Simulation summary

With harmonic transition-state theory on r2SCAN+rVV10//rev-vdW-DF2, we obtain for the decomposition of surface-bound CH2CHCHCH to surface-bound CH2CHCHC and hydrogen adatom on Ru(10-11) (remark: the same calculation in rev-vdW-DF2 missed its lab check on barriers) a log10 k_fwd (s⁻¹) at 200 °C of 11.6, a log10 k_fwd (s⁻¹) at 300 °C of 11.9, a log10 k_fwd (s⁻¹) at 400 °C of 12.0 and a common logarithm of the rate constant of the back reaction in s⁻¹ per site, at 300 °C and unit coverages of 4.5.